Task: estimate the ωB97M(2) with measured sublimation enthalpies and rev-vdW-DF2's formation energy of the solid result for the reaction Ni(EtCp)2(g) + Si2H6(g) → NiSi2(s) + EtCpH(g) + cyclo[C(CHCH3)CHCHCHCH](g) + 3 H2(g) (EtCpH: 1-ethylcyclopentadiene) (remark: the same calculation in ωB97M-V missed its lab check).
Answer: enthalpy change of the reaction at 298 K -0.28 eV